Task: estimate the r2SCAN+rVV10 with PBEsol's Born charges and ε∞ result for rutile TiO2 with 2 Al for Ti and 1 O vacancy in 16 formula units (lowest arrangement found, (110) film clamped to the lattice of IrO2, space group Cm, the ideal rutile cell's axes a ≤ b, single domain at 0 K and fixed strain) (remark: this method missed its lab check; the rutile cell can't hold a distortion that may lower it; for one orientation of the dopants; the cell is polar, so this may be a frozen ferroelectric's response; undoped rutile TiO2 comes out much too soft).
Answer: lowest principal static permittivity 49.3, middle principal static permittivity 79.9 and highest principal static permittivity 105

Task: estimate the r2SCAN+rVV10 result for the band of the bend of OH bonded to Si (the higher in wavenumber of 2 such; one mode per cell) at the reacting site before the step O-H* + O-SiH3* → (O)2SiH2* + H2 (earlier: SiH3(NiPr2) binds at O-H and loses NiPr2 as HNiPr2) on amorphous SiO2 with 4.1 OH/nm² (computational cell 1.5 nm² in area) (remark: one small patch, and a learned potential made the glass).
Answer: share of the named motion in the band 69 %

Q: What does r2SCAN+rVV10 give for polar orthorhombic (Pca21) HfO2 with Sn on 3.12% of the cation sites and uncompensated vacancies on 1.56% of the O sites (stress-free, one quasi-random Hf31SnO63 cell) (remark: not checked against measurements)?
A: The lattice constant a is 5.241 Å, the lattice constant b is 5.009 Å and the lattice constant c is 5.053 Å.

Q: What does r2SCAN give for an O atom (neighbours Ga at 1.88 Å (which has 4 O), Zn at 1.91 Å (3 O), Zn at 1.99 Å (5 O); 3.06 Å from the defect) at an O vacancy (charge +1; the missing O was bonded to 1 In, 1 Ga and 1 Zn; nearest metals In at 1.9 Å, Zn at 2.0 Å, Ga at 2.6 Å, Ga at 3.7 Å and Ga at 3.9 Å) in amorphous In-Ga-Zn oxide (In:Ga:Zn = 1:2:1) (remark: not checked against measurements; a learned potential made the glass; this form is never the stable one in HSE06)?
A: The isotropic ¹⁷O hyperfine coupling is -66.0 MHz, the principal ¹⁷O hyperfine value (smallest in size) is -45.0 MHz, the principal ¹⁷O hyperfine value (middle in size) is -45.0 MHz and the principal ¹⁷O hyperfine value (largest in size) is -107 MHz.

Task: estimate the r2SCAN on r2SCAN+rVV10 geometries result for a free-standing ZrO2 slab (parent phase: polar orthorhombic Pca21, orientation: (111), cation layers: 8) (bare slab, in-plane cell relaxed, areas taken before relaxation, polar axis [001]) (remark: not checked against measurements).
Answer: energy of the crystal that it was cut from relative to the bulk monoclinic (P21/c) phase 50.0 meV per cation and vacuum level at the polarization's positive face minus that at its negative face -2.70 eV

Task: estimate the r2SCAN+rVV10 result for the reaction O-H* + Si3H8 → O-SiH(SiH3)2* + H2 on a-Si2N2O with mixed termination (1.7 NH2 + 3.4 OH + 3.4 NH per nm²) (1.18 nm² of surface per supercell) (remark: one patch of a glass that a learned potential made; the slab has a lower form).
Answer: H-H distance at the transition state (a bond that the reaction forms) 1.27 Å, Si-O distance at the transition state (a bond that the reaction forms) 1.81 Å, O-H distance at the transition state (a bond that the reaction breaks) 1.08 Å, Si-H distance at the transition state (a bond that the reaction breaks) 1.89 Å, lower bound on the transition state's imaginary frequency 895 cm-1 and zero-point correction to the transition-state energy (relative to the separated reactants) -0.09 eV

Q: What does harmonic transition-state theory on r2SCAN+rVV10//rev-vdW-DF2 give for chain-C6(ad) → CCCCC(ad) + C(ad) on the Si termination of NbSi2(10-12) (chain-C6: a chain of bare carbon atoms) (remark: the same calculation in rev-vdW-DF2 missed its lab check on barriers; the surface itself rearranges)?
A: The log10 of the forward rate constant in s⁻¹ (200 °C) is -7.9, the log10 of the forward rate constant in s⁻¹ (300 °C) is -4.1, the log10 of the forward rate constant in s⁻¹ (400 °C) is -1.4 and the log10 of the backward rate constant in s⁻¹ (300 °C, per site at unit coverages) is 1.0.

Task: estimate the transition-state theory on rev-vdW-DF2//r2SCAN+rVV10 result for (cyclopentadienyl)tris(dimethylamido)hafnium adsorbed on a full inhibitor layer of ethanethiol (bound by EtSH + OH* → C2H5S* + H2O; 3.3 per nm²) on amorphous HfO2 with 6.7 OH per nm² (1.19 nm² cell, gas at 10 Pa) (remark: not checked against measurements; one patch of a glass that a learned potential made; with estimated vibrations).
Answer: log10 of the equilibrium fractional coverage by the intact molecule, ignoring reactions (250 °C) -8.6

Task: estimate the r2SCAN result for P incorporated on the Zn sublattice (P_{Zn}) in wurtzite zinc oxide (No. 186) (charge +3, C3v symmetry, atom: the defect's P, with 4 O as neighbours) (remark: further local modes may be missing).
Answer: on-site force constant (stiffest axis, with all other atoms held) 54.7 eV/Å², on-site force constant (middle axis, with all other atoms held) 54.4 eV/Å² and on-site force constant (softest axis, with all other atoms held) 51.9 eV/Å²

Task: estimate the LDA result for wurtzite Al0.67Sc0.33N with Y on 8.33% of the cation sites (stress-free, one quasi-random Al28Sc16Y4N48 cell) (remark: the same calculation in HSE06 missed its lab check).
Answer: computed band gap (counting any defect levels) 3.0 eV

Task: estimate the r2SCAN + Landauer transport result for the hcp Ru(0001) / 4 atomic planes of W2N (fcc metal with ordered N in half of its octahedral holes)(001) / hcp Ru(0001) junction (listed from the bottom up, matched at 15:5:15 surface cells, strained by up to 2.4%, each crystal's close-packed rows turned from the last one's by 4° then 4°) (remark: this method missed its lab check on sharp joins of pure metals; an idealized interface; a layer is distorted or partly rebuilt; a lower structure may exist).
Answer: specific resistance 2.56 fΩ m², mean electron reflection probability 81.3 % and Landauer conductance per area 0.3170 ×10¹⁵ S/m²

Q: What does r2SCAN give for an O atom (bonded to 4 Zn; 3.23 Å from the defect) at an O vacancy holding one H (charge -1; as H on metal; the missing O was bonded to 1 In, 2 Ga and 1 Zn; nearest metals Ga at 1.3 Å, In at 1.7 Å, Zn at 2.7 Å, Ga at 3.1 Å and Zn at 3.3 Å) in amorphous mixed oxide of indium, gallium and zinc in the atomic proportions 2:1:3 (remark: such values missed their lab check; a learned potential made the glass; metals trap two of the electrons, and in HSE06 such forms are almost never as stable as charge +1)?
A: The quadrupole coupling C_Q of ¹⁷O is 2.52 MHz and the field-gradient asymmetry η is 0.51.